## rhombohedral ordered CdHf0.5Ti0.5O3 [R3], uniaxial strain ε = -3% along [0001]
HSE06 hybrid DFT results
calculated Eg: 4.77 eV

## monoclinic Fe9Ge [C2/m], uniaxial strain ε = +1.6% along [001]
DFT (PBEsol) results
total magnetic moment per atom: 2.01 Bohr magnetons per atom